Simulation summary

r²SCAN predicts that Nb<sub>6</sub>MoRu in I4/mmm, no. 139 (+3.6% shear strain between [110] and [001]) has an average nearest-neighbor distance of 2.756 angstrom, a shortest center-to-vertex distance in the Mo coordination polyhedron of 2.746 angstrom and a first-shell Mo bond distance (max.) of 2.813 angstrom.